1. indium zinc oxide (amorphous, 1 In per 1 Zn), O atom (bonded to 2 In and 2 Zn; 3.14 Å from the defect) at an O vacancy with one H 2.2 Å away (charge -1; as H on metal; the missing O was bonded to 2 In and 1 Zn; the metals nearest to the vacant site are Zn at 1.7 Å, In at 1.7 Å, In at 1.9 Å, Zn at 3.1 Å and Zn at 3.5 Å): r2SCAN (remark: such values missed their lab check; a learned potential made the glass; it may ionize in a larger cell; metals trap two of the electrons, and in HSE06 such forms are almost never as stable as charge +1) C_Q (e²qQ/h) of ¹⁷O -3.04 MHz, ηQ 0.69
2. amorphous In-Ga-Zn oxide (In:Ga:Zn = 2:1:3), O atom (bonded to 3 Zn at 1.81 to 1.94 Å), defect-free, quenched sample 5: r2SCAN (remark: such values missed their lab check; a learned potential made the glass) C_Q (e²qQ/h) of ¹⁷O 4.85 MHz, ηQ 0.33
3. amorphous In-Ga-Zn-O (In:Ga:Zn = 3:1:2), O atom (bonded to 1 In and 2 Ga; 2.65 Å from the defect) at an O vacancy holding one H (charge -1; as H on metal; the missing O was bonded to 1 In and 2 Zn; nearest metals Zn at 1.8 Å, In at 1.9 Å, Zn at 1.9 Å, In at 3.1 Å and Ga at 3.5 Å): r2SCAN (remark: such values missed their lab check; a learned potential made the glass; it may ionize in a larger cell; metals trap two of the electrons, and in HSE06 such forms are almost never as stable as charge +1) C_Q (e²qQ/h) of ¹⁷O 4.65 MHz, ηQ 0.65
4. indium gallium oxide (amorphous, 3 In per 1 Ga), O atom (bonded to 4 In; 3.35 Å from the defect) at an O vacancy (charge +2; the missing O was bonded to 2 In and 1 Ga; nearest metals Ga at 2.1 Å, In at 2.5 Å, In at 2.7 Å, In at 3.1 Å and In at 3.2 Å): LAK on r²SCAN geometries (remark: such values missed their lab check; a learned potential made the glass; the sign means little, as η is near 1) C_Q (e²qQ/h) of ¹⁷O -1.00 MHz